Calculated properties

At the HSE level, a pair made of Nb replacing Hf and Ba replacing Hf (Nb_Hf–Ba_Hf) in monoclinic hafnium(IV) oxide (charge -2, spin 1/2, about C1 symmetry, nucleus: O with 3 Hf at 2.02 to 2.38 Å, 1 O at 2.32 Å and 1 Nb at 2.38 Å, 2.38 Å from the atom with the most spin) shows a smallest-magnitude principal value of the ¹⁷O hyperfine tensor of 0.79 MHz, a ¹⁷O A-tensor eigenvalue of intermediate magnitude of 2.59 MHz, a largest-magnitude principal value of the ¹⁷O hyperfine tensor of -5.46 MHz and a core-polarisation term of the isotropic ¹⁷O HFCC of 0.52 MHz.